DFT results

Si2Zr [Cmcm], Cl_{i} diffusion, host Si pushed off its site and replaced by Cl in the relaxed initial state / RPBE on rescaled r²SCAN geometries (remark: not checked against measurements; reaching this path from the most stable site may cost more) / migration barrier for diffusion along [100] (without zero-point energy) 1.11 eV / migration barrier for diffusion along [100] (with zero-point energy from r2SCAN) 1.09 eV